Simulation summary

EV93 run on Na3TeF (space group Pm-3m, #221), +1.2% uniaxial strain parallel to [111] finished: orientationally averaged electronic relative permittivity εr,∞ = 3.855, orientationally averaged refractive index in the long-wavelength limit = 1.964, birefringence Δn (ne − no) = 0.010